Calculated properties

PBEsol predicts that PdInSn (space group P4₂/mmc) (remark: without LO-TO splitting) has a highest Γ-point phonon frequency of 170 cm^-1.

HSE06 predicts that In₃AsSb₂ (space group Imm2) has a calculated lowest direct band-gap energy E_dir of 0.182 eV.